Q: What does RPA@r2SCAN give for MoRh in P4/mmm?
A: The ΔE relative to Pmma is 33.70 meV atom⁻¹.